{"compound": "C6H7ClCoN2O3", "space_group": "P2_1/c, No. 14", "method": "r2SCAN+rVV10", "enthalpy of formation [eV/atom]": -0.43}
{"compound": "Ag3PtPd3", "space_group": "R-3, No. 148", "method": "DFT-r2SCAN", "enthalpy of formation [eV/atom]": -0.04}
{"compound": "Al2InN3", "space_group": "Cmc2_1, No. 36", "method": "DFT-r2SCAN", "enthalpy of formation [eV/atom]": -1.11}
{"compound": "Bi2Sn5Y3", "space_group": "Cmmm, No. 65", "method": "r2SCAN+rVV10", "enthalpy of formation [eV/atom]": -0.57}
{"compound": "Hf3CoIrCuAl3", "space_group": "P-6", "method": "DFT-r2SCAN", "enthalpy of formation [eV/atom]": -0.67}
{"compound": "AlInLa14", "space_group": "P4/mmm, No. 123", "method": "DFT-r2SCAN", "enthalpy of formation [eV/atom]": -0.13}
{"compound": "Bi3PtSr", "space_group": "Pmn2_1, No. 31", "method": "r2SCAN+rVV10", "enthalpy of formation [eV/atom]": -0.48}
{"compound": "Pd5Co3", "space_group": "Cmmm, No. 65", "method": "DFT-r2SCAN", "enthalpy of formation [eV/atom]": 0.02}